{"formula": "CoAl3", "sg": "R-3m", "case": "(11-20) surface, 8.4 Å film", "xc": "LDA", "net magnetic moment [μB per atom]": 0.13}
{"formula": "(100)-oriented IrO₂ surface", "sg": "#136", "case": "4.5 Å slab", "xc": "PBEsol", "surface energy [J/m²]": 2.10}
{"formula": "(110)-oriented B2 CoFe surface", "case": "4.0 Å slab", "xc": "PBE", "density of states within about 0.2 eV of the Fermi level [states/eV per atom]": 0.770, "spin polarisation near the Fermi level [%]": -57.62, "largest spin moment on one atom [μB]": 2.821}
{"formula": "NaGaTe2", "sg": "I4/mcm", "case": "(101) surface, 13.0 Å film", "xc": "HSE06@PBE", "ionization potential [eV]": 5.32}
{"formula": "ordered SnS₁.₂₅Se₀.₇₅", "sg": "#6", "case": "2D slab, layer count 1", "xc": "HSE06@PBE", "remark": "doubtful", "ionization potential [eV]": 6.60}
{"formula": "ordered Si₀.₅Ge₀.₅O₂", "sg": "#186", "xc": "HSE06", "remark": "doubtful: it includes the strain energy of another functional's geometry", "energy of mixing from SiO2 and GeO2 in the P63/mmc structure [meV/atom]": 5.289}
{"formula": "(010)-oriented β-ZrSi surface", "sg": "#63", "case": "9.9 Å slab", "xc": "LDA", "work function [eV]": 3.13}
{"formula": "ordered W₀.₅Mo₀.₅S₂", "sg": "#59", "case": "2D slab, 3 monolayers", "xc": "LDA", "ionization potential [eV]": 5.46}
{"formula": "Sb₂Se₃", "sg": "#62", "case": "2D slab, 2 monolayers", "observed": "Sb2Se3 (Pnma): electron affinity 4.15 eV", "xc": "r2SCAN+D4", "electron affinity [eV]": 4.19}
{"formula": "Ba₂FeNbO₆", "sg": "#123", "case": "F-for-O substitution (next to 1 Nb), 8.33% F substitution", "xc": "PBE", "lattice constant a [Å]": 4.024, "lattice constant c [Å]": 8.628, "mean distance from the doped site to its nearest neighbour [Å]": 2.211, "change in volume per atom [%]": 2.117}
{"formula": "In2PAs", "sg": "I-42d", "case": "(110) surface, 12.9 Å film", "xc": "PBE", "ionization potential [eV]": 5.01}
{"formula": "tetragonal AgInSe₂", "xc": "PET-OMAD-S (machine-learned potential)", "shear modulus (Hill average) [GPa]": 13.65, "Young's modulus (Hill average) [GPa]": 37.59, "elastic constant C11 [GPa]": 62.36, "elastic constant C12 [GPa]": 46.51, "elastic constant C13 [GPa]": 45.50, "elastic constant C33 [GPa]": 60.33}